DFT results

According to r²SCAN, a Ti_i center in baddeleyite-type HfO2 (spin state with total moment 0 μB for defect charge +2 and 1 μB for defect charge +1) (remark: the spin is unsure; a lower electronic state was found; from an extrapolated curve; such barriers missed their lab check, and real ones can be far lower) has a classical barrier for electron capture at charge state +2 (configuration-coordinate diagram) of 0.08 eV.